Simulation summary

Crystal  Symmetry  System  Method  Result
TiHf₂GeSi₄  No. 6  uniaxially strained by -1.2% along [010]  PET-OMat-S (machine-learned potential)  E(ε) − E(0) 1.062 meV per atom; uniaxial stress (+ tensile, − compressive) -1.634 GPa
Sc2Ge2Se2S3  P3m1  -0.5% biaxial strain in the (0001) plane  r2SCAN+rVV10  mean atomic volume 22 Å³ per atom